Simulation summary

We ran HSE06 on r2SCAN geometries on the single Shockley stacking fault (1SSF) (3,1) on the (0001) plane of carborundum (SiC) (No. 186) (4H stacking, Zhdanov sequence taken in the direction of the Si face, hole density of 10×10²⁰ /cm³ in the valence band) (remark: not checked against measurements; the cell has little or no gap) and found that its fault energy per unit area is 13.6 mJ/m².